Computed values

r2SCAN+D3(BJ) gives HfSSe (P3m1, trigonal) a calculated smallest direct gap of 1.090 eV.